DFT results

Zn2SnTe2Se2 (No. 3) by PET-MAD-S 1.6 (machine-learned potential) -> arithmetic mean of the Voigt and Reuss shear moduli 21.14 GPa, isotropic Young's modulus in the Voigt–Reuss–Hill (VRH) scheme 53.42 GPa, largest normal-mode wavenumber at the simulation cell's Brillouin-zone center 212.9 1/cm, mixing enthalpy with respect to P-42m Zn2SnSe4 and P-42m Zn2SnTe4 12.78 meV per atom, VRH Poisson's ratio 0.263, aggregate compressional wave velocity VP 3.481 km/s